First-principles data

compound; case; theory; remark; min. E_seg, E(most stable segregation site) − E(most stable site in bulk Ir) [eV]
Mo at the Σ11 (113)[1-10] STGB in fcc Ir; 1.17 solute atoms per nm²; r2SCAN; "this method missed its lab check; the solute's site lies off the boundary plane"; -0.04